We ran DFT-PBEsol on karrooite (MgTi2O5) [Cmcm] and found that its calculated band gap is 2.82 eV. Measurements on it find a band gap of 3.6 eV (298 K).
We ran SevenNet-l3i5 (machine-learned potential) on Hf substituting for V in LuVS4 [I41/amd] (1 in 6) and found that its substitution energy is -1.26 eV.